First-principles data

Q: What does r2SCAN meta-GGA give for Sc5ZrPd4 (P4/mmm)?
A: The interband ε2 (0.5 eV) is 61, the interband ε2 (0.75 eV) is 40, the interband ε2 (1 eV) is 36, the interband ε2 (1.25 eV) is 20, the interband ε2 (1.5 eV) is 14 and the interband ε2 (2 eV) is 9.4.

Q: What does r2SCAN+U shifted to the HSE06 gap give for CaMnF<sub>5</sub> (C2/c)?
A: The refractive index at long wavelengths is 1.47, the electronic permittivity is 2.17, the refractive index at 589 nm is 1.49, the birefringence at long wavelengths is 0.082, the birefringence at 589 nm is 0.086 and the Abbe number is 53.

Task: estimate the r2SCAN meta-GGA result for La<sub>2</sub>MgPt<sub>4</sub>Zn<sub>3</sub> (P-4m2).
Answer: width of hyperbolic range 0.00 eV and mean interband ε2 from 800 to 2500 nm 42

Q: What does r2SCAN meta-GGA give for Cu<sub>2</sub>Au (I4/mmm)?
A: The permittivity at 633 nm (ε1) is -12 and the permittivity at 633 nm (ε2) is 7.8.

Q: What does r2SCAN meta-GGA give for LaY<sub>3</sub>In<sub>2</sub> (Pmc2<sub>1</sub>)?
A: The log moment slope with log volume is 0.15 and the hydrostatic bulk modulus is 50.0 GPa.

Q: What does r2SCAN meta-GGA give for La<sub>3</sub>MnAl<sub>3</sub>Sn<sub>2</sub> (P-62m)?
A: The quadrupole coupling size (Mn) is 30.2 MHz, the highest NQR line (Mn) is 9.07 MHz, the field gradient Vzz (Al) is -1.76 ×10²¹ V/m², the field gradient's asymmetry (Al) is 0.24, the quadrupole coupling size (Al) is 6.24 MHz and the highest NQR line (Al) is 1.85 MHz.

Task: estimate the r2SCAN+U result for BaLaFe<sub>2</sub>O<sub>6</sub> (P4/mmm).
Answer: quadrupole coupling size (La) 5.69 MHz and highest NQR line (La) 1.22 MHz

Task: estimate the r2SCAN+U result for Sr<sub>2</sub>FeIrO<sub>6</sub> (P2<sub>1</sub>/c).
Answer: computed band gap with spin-orbit coupling 0.00 eV

Q: What does r2SCAN+rVV10 give for Cs<sub>2</sub>MgU<sub>2</sub>S<sub>6</sub> (C2/m)?
A: The spin polarisation of current is 100 %.

Task: estimate the r2SCAN with spin–orbit coupling result for C<sub>18</sub>H<sub>22</sub>N<sub>4</sub>O<sub>4</sub> (P-1).
Answer: valence spin splitting 0.00 meV, valence spin splitting coefficient α 0.00 eV Å, conduction spin splitting 0.00 meV and conduction spin splitting coefficient α 0.00 eV Å

Task: estimate the r2SCAN meta-GGA result for NiPd<sub>4</sub>Cu (P4/mmm).
Answer: mean Bader charge (Ni) 0.35 e, mean Bader charge (Pd) -0.15 e and mean Bader charge (Cu) 0.26 e

Task: estimate the r2SCAN meta-GGA result for PaSc<sub>2</sub>Co<sub>2</sub> (Immm).
Answer: interband ε2 (0.5 eV) 35, interband ε2 (0.75 eV) 27, interband ε2 (1 eV) 25, interband ε2 (1.25 eV) 28, interband ε2 (1.5 eV) 28 and interband ε2 (2 eV) 29

Task: estimate the r2SCAN+rVV10 result for C<sub>18</sub>H<sub>8</sub>O<sub>2</sub>S<sub>2</sub> (P2<sub>1</sub>/c).
Answer: electrons per atom (filled shells, S 3p) 3.6 and band centre from the valence band top (filled shells, S 3p) -4.44 eV

Q: What does r2SCAN meta-GGA give for CeFe2Al10 (Cmcm, no. 63)?
A: The field gradient Vzz (Fe) is 1.11 ×10²¹ V/m² and the field gradient's asymmetry (Fe) is 0.26.

Q: What does r2SCAN meta-GGA give for Rh12IrPt3 (P4/mmm)?
A: The wavelength (dip in reflectance) is 400 nm and the reflectance (dip in reflectance) is 74 %.

Task: estimate the r2SCAN meta-GGA result for YRh<sub>4</sub>ZnGa<sub>2</sub> (P4/mmm).
Answer: quadrupole coupling size (Zn) 0.675 MHz and highest NQR line (Zn) 0.203 MHz

Q: What does r2SCAN meta-GGA give for Mg<sub>4</sub>RhCu (I422)?
A: The reflectance (450 nm) is 63 %, the reflectance (550 nm) is 64 %, the reflectance (633 nm) is 67 % and the reflectance (650 nm) is 67 %.

Q: What does r2SCAN meta-GGA give for PdAuZn2 (P4/mmm)?
A: The shear modulus is 27.5 GPa, the Young's modulus is 77.7 GPa, the Poisson ratio is 0.41, the density is 12.2 g/cm³, the hydrostatic bulk modulus is 148 GPa and the universal anisotropy index is 10.

Task: estimate the r2SCAN meta-GGA result for Sc<sub>2</sub>V<sub>2</sub>Ge<sub>2</sub>C (I4/mmm).
Answer: resistivity times mean free path along worst axis 35.8 ×10⁻¹⁶ Ω m²

Q: What does r2SCAN meta-GGA give for Y<sub>2</sub>Pt<sub>6</sub>Sn (C2/m)?
A: The reflectance (450 nm) is 54 %, the reflectance (550 nm) is 56 %, the reflectance (633 nm) is 56 % and the reflectance (650 nm) is 57 %.

Task: estimate the r2SCAN meta-GGA result for LaNi<sub>2</sub>Al<sub>5</sub> (Immm).
Answer: colour CIELAB (L*) 79, colour CIELAB (a*) -2, colour CIELAB (b*) 1 and colour CIELAB (C*) 2

Task: estimate the r2SCAN+rVV10 result for CsTmSnCl<sub>6</sub> (P312).
Answer: electron density of states mass 2.4 m_e, effective density of conduction states at 300 K 9.5e+19 per cm³, distance to the next conduction band 0.13 eV, hole mass 11 m_e, hole density of states mass 11 m_e and effective density of valence states at 300 K 9.2e+20 per cm³

Task: estimate the r2SCAN meta-GGA result for ordered Hf<sub>0.2</sub>Ti<sub>0.8</sub>Rh (P4/mmm).
Answer: reflectance (450 nm) 46 %, reflectance (550 nm) 43 %, reflectance (633 nm) 48 % and reflectance (650 nm) 49 %

Q: What does r2SCAN+rVV10 give for Fr<sub>2</sub>CoMnS<sub>4</sub> (Fddd)?
A: The field gradient Vzz (Mn) is -1.07 ×10²¹ V/m², the field gradient's asymmetry (Mn) is 0.34, the quadrupole coupling size (Mn) is 8.54 MHz, the highest NQR line (Mn) is 2.51 MHz, the field gradient Vzz (S) is -5.20 ×10²¹ V/m² and the field gradient's asymmetry (S) is 0.65.

Task: estimate the r2SCAN meta-GGA result for TmPtSi (Pnma).
Answer: volume 17.9 Å³ per atom

Task: estimate the r2SCAN+rVV10 result for Pb<sub>2</sub>MgCl<sub>6</sub> (P4<sub>2</sub>/mnm).
Answer: volume 28.8 Å³ per atom

Task: estimate the r2SCAN+rVV10 result for Ba<sub>3</sub>Ga<sub>2</sub>Sb<sub>4</sub> (C2/c).
Answer: mean electron effective mass 0.53 electron masses

Task: estimate the r2SCAN meta-GGA result for V2Ni9Sn (P4/mmm).
Answer: interband ε2 (3 eV) 16 and interband ε2 (5 eV) 6.6

Q: What does r2SCAN meta-GGA give for NaZn(SO<sub>4</sub>)F (C2/c)?
A: The electron density of states mass is 0.51 m_e, the effective density of conduction states at 300 K is 9.2e+18 per cm³, the distance to the next conduction band is 2.46 eV, the hole mass is 3.8 m_e, the hole density of states mass is 10 m_e and the effective density of valence states at 300 K is 8.2e+20 per cm³.

Q: What does r2SCAN+U give for Ba<sub>2</sub>VO<sub>4</sub> (Pnma)?
A: The density is 5.39 g/cm³.

Q: What does r2SCAN meta-GGA give for Er2Fe3Si5 (P4/mnc)?
A: The bulk modulus is 140 GPa.

Q: What does r2SCAN+U shifted to the HSE06 gap give for Ba<sub>3</sub>Cr<sub>2</sub>TaO<sub>9</sub> (Ama2)?
A: The refractive index at 589 nm (along a) is 0.84, the refractive index at 589 nm (along b) is 2.05 and the refractive index at 589 nm (along c) is 1.91.